DFT results

Formula & Symmetry & Theory & ⟨d$_{NN}$⟩ (Ge site, 8-fold coordination) [Å] \\
\hline
GaGe11 & Cm & PBEsol & 2.817 \\